When Al2InGaP4 (Pm) is calculated with PET-MAD-S 1.6 (machine-learned potential), the Voigt–Reuss–Hill shear modulus is 42.21 GPa, the E_Hill is 106.9 GPa, the ΔH_mix relative to In3GaP4 (Pm) and Al3GaP4 (Pm) is 10.99 meV/atom, the Poisson's ratio (Hill) is 0.266, the Vickers hardness (empirical model) is 6.373 GPa and the vL (polycrystal) is 6.181 km/s.
When Sn3Si5 (Amm2) is calculated with PET-OMat-S (machine-learned potential), the Voigt–Reuss–Hill shear modulus is 34.25 GPa, the E_Hill is 86.09 GPa, the Poisson's ratio (Hill) is 0.257, the Vickers hardness (empirical model) is 5.172 GPa, the vL (polycrystal) is 5.106 km/s and the polycrystalline shear wave velocity is 2.921 km/s.
We ran MACE-MPA-0 (machine-learned potential) on YSc4GaN6 (P2/m) and found that its Voigt–Reuss–Hill shear modulus is 112.4 GPa, its E_Hill is 277.5 GPa and its Poisson's ratio (Hill) is 0.234.
When Sr4MoRuO8 (Cmmm) is calculated with PET-MAD-S 1.6 (machine-learned potential), the Voigt–Reuss–Hill shear modulus is 75.00 GPa, the E_Hill is 190.3 GPa, the maximum zone-centre phonon frequency ω_max of the modelled cell is 795.8 1/cm and the ΔH_mix relative to Sr2RuO4 (I4/mmm) and Sr2MoO4 (I4/mmm) is -70.06 meV/atom.
In experiments on MgSiO3 (perovskite, Pnma), the shear modulus is 175 GPa (298 K). In experiments on MgSiO3 (phase not stated), the Young's modulus is 90 GPa (ceramic). When magnesium metasilicate (Imm2) is calculated with SevenNet-l3i5 (machine-learned potential), the Voigt–Reuss–Hill shear modulus is 84.57 GPa and the E_Hill is 214.9 GPa.
When SnSi5C3Ge3 (Pm) is calculated with PET-OMAD-S (machine-learned potential), the Voigt–Reuss–Hill shear modulus is 70.45 GPa and the E_Hill is 175.1 GPa.
When Cs4Sn3PbI12 (Pm) is calculated with PET-OMat-S (machine-learned potential), the Voigt–Reuss–Hill shear modulus is 4.56 GPa, the E_Hill is 11.79 GPa, the maximum zone-centre phonon frequency ω_max of the modelled cell is 128.2 1/cm, the ΔH_mix relative to CsPbI3 (Pnma) and CsSnI3 (Pnma) is 0.097 meV/atom, the Poisson's ratio (Hill) is 0.292 and the vL (polycrystal) is 1.846 km/s.
When NaAg3F4 (Pm-3m) is calculated with PET-MAD-S 1.6 (machine-learned potential), the Voigt–Reuss–Hill shear modulus is 6.77 GPa, the E_Hill is 19.65 GPa, the maximum zone-centre phonon frequency ω_max of the modelled cell is 247.2 1/cm, the ΔH_mix relative to AgF (Fm-3m) and NaF (Fm-3m) is 27.23 meV/atom and the Poisson's ratio (Hill) is 0.451.
We ran PET-OMAD-S (machine-learned potential) on Cd3Hg5Zn2Te10 (P1) and found that its Voigt–Reuss–Hill shear modulus is 13.91 GPa, its E_Hill is 37.55 GPa, its maximum zone-centre phonon frequency ω_max of the modelled cell is 176.9 1/cm and its ΔH_mix relative to Cd4ZnTe5 (Cm) and Hg4ZnTe5 (Cm) is 1.935 meV/atom.
When Y2Sc3N5 (I4/mmm) is calculated with MACE-MPA-0 (machine-learned potential), the Voigt–Reuss–Hill shear modulus is 142.4 GPa, the E_Hill is 338.5 GPa, the c11 is 380.2 GPa, the c12 is 75.84 GPa, the c13 is 92.71 GPa and the c33 is 349.4 GPa.
When Zn2SeTe (P3m1) is calculated with SevenNet-0 (machine-learned potential), the Voigt–Reuss–Hill shear modulus is 14.31 GPa, the E_Hill is 38.89 GPa, the c11 is 65.98 GPa, the c12 is 38.66 GPa, the c13 is 30.31 GPa and the c33 is 83.29 GPa.
We ran MACE-MPA-0 (machine-learned potential) on Pb6SeTe5 (P-3m1) and found that its Voigt–Reuss–Hill shear modulus is 20.73 GPa, its E_Hill is 52.87 GPa, its c11 is 65.35 GPa, its c12 is 21.98 GPa, its c13 is 30.32 GPa and its c33 is 56.87 GPa.
We ran SevenNet-0 (machine-learned potential) on Cd2GeSiO6 (R3) and found that its Voigt–Reuss–Hill shear modulus is 46.78 GPa, its E_Hill is 127.2 GPa, its c11 is 286.1 GPa, its c12 is 136.8 GPa, its c13 is 85.28 GPa and its c33 is 210.1 GPa.
We ran PBEsol on AlInGa2O6 (R3) and found that its Voigt–Reuss–Hill shear modulus is 93.76 GPa, its E_Hill is 243.7 GPa, its maximum zone-centre phonon frequency ω_max of the modelled cell is 667.1 1/cm, its ΔH_mix relative to InGaO3 (R-3) and AlGaO3 (R-3) is 26.14 meV/atom, its Poisson's ratio (Hill) is 0.300 and its vL (polycrystal) is 7.260 km/s.
When InGaN2 (P-4m2) is calculated with GFN1-xTB (tight binding), the Voigt–Reuss–Hill shear modulus is 39.79 GPa, the E_Hill is 103.6 GPa, the ΔH_mix relative to InN (F-43m) and GaN (F-43m) is -63.44 meV/atom, the Poisson's ratio (Hill) is 0.303, the vL (polycrystal) is 4.860 km/s and the polycrystalline shear wave velocity is 2.586 km/s.
When W3MoN4 (Pmn21) is calculated with PET-OMat-S (machine-learned potential), the Voigt–Reuss–Hill shear modulus is 135.1 GPa, the E_Hill is 359.8 GPa, the Poisson's ratio (Hill) is 0.332, the vL (polycrystal) is 6.155 km/s, the polycrystalline shear wave velocity is 3.088 km/s and the elastic-constant Debye temperature TD is 473.8 K.
When La4ScIn3O12 (P-1) is calculated with MACE-MPA-0+D3(BJ) (machine-learned potential), the Voigt–Reuss–Hill shear modulus is 64.67 GPa, the E_Hill is 170.1 GPa, the maximum zone-centre phonon frequency ω_max of the modelled cell is 602.1 1/cm and the ΔH_mix relative to LaInO3 (Pnma) and LaScO3 (Pnma) is 1.410 meV/atom.
When MgCdZn4O6 (Cm) is calculated with SevenNet-0 (machine-learned potential), the Voigt–Reuss–Hill shear modulus is 35.66 GPa, the E_Hill is 97.52 GPa, the maximum zone-centre phonon frequency ω_max of the modelled cell is 542.9 1/cm and the ΔH_mix relative to MgZn2O3 (Cmc21) and CdZn2O3 (Cmc21) is 8.655 meV/atom.
We ran Stillinger-Weber (force field) on Cd2Zn4S3Te2Se (Cm) and found that its Voigt–Reuss–Hill shear modulus is 31.93 GPa, its E_Hill is 83.49 GPa, its maximum zone-centre phonon frequency ω_max of the modelled cell is 427.9 1/cm, its ΔH_mix relative to Cd2Zn4S3Te3 (Cm) and Cd2Zn4S3Se3 (Cm) is 25.14 meV/atom, its Poisson's ratio (Hill) is 0.307 and its vL (polycrystal) is 4.724 km/s.
We ran PET-OMat-S (machine-learned potential) on Pd2GeSi (Pmn2_1) and found that its Voigt–Reuss–Hill shear modulus is 44.80 GPa, its E_Hill is 121.0 GPa, its Poisson's ratio (Hill) is 0.350, its vL (polycrystal) is 4.861 km/s, its polycrystalline shear wave velocity is 2.335 km/s and its elastic-constant Debye temperature TD is 311.2 K.
We ran MACE-MPA-0 (machine-learned potential) on InGa3Al2As2Sb4 (Cm) and found that its Voigt–Reuss–Hill shear modulus is 26.08 GPa, its E_Hill is 66.95 GPa, its maximum zone-centre phonon frequency ω_max of the modelled cell is 315.6 1/cm, its ΔH_mix relative to Ga2AlAsSb2 (Cm) and In2AlAsSb2 (Cm) is 1.224 meV/atom, its Poisson's ratio (Hill) is 0.283 and its Vickers hardness (empirical model) is 3.939 GPa.
When Au6CdZrS6 (R3) is calculated with MACE-MPA-0+D3(BJ) (machine-learned potential), the Voigt–Reuss–Hill shear modulus is 13.13 GPa, the E_Hill is 34.58 GPa, the c11 is 46.51 GPa, the c12 is 26.25 GPa, the c13 is 20.91 GPa and the c33 is 54.60 GPa.
When Cd2SSe (Pmn2_1) is calculated with PET-OMAD-S (machine-learned potential), the Voigt–Reuss–Hill shear modulus is 15.21 GPa, the E_Hill is 41.78 GPa, the Poisson's ratio (Hill) is 0.373, the vL (polycrystal) is 3.774 km/s, the polycrystalline shear wave velocity is 1.696 km/s and the elastic-constant Debye temperature TD is 191.3 K.
When Ir4Al3Ga (Im-3m) is calculated with PET-OMAD-S (machine-learned potential), the Voigt–Reuss–Hill shear modulus is 100.9 GPa, the E_Hill is 263.5 GPa, the maximum zone-centre phonon frequency ω_max of the modelled cell is 330.0 1/cm, the ΔH_mix relative to IrGa (Pm-3m) and IrAl (Pm-3m) is 3.422 meV/atom, the Poisson's ratio (Hill) is 0.306 and the vL (polycrystal) is 5.045 km/s.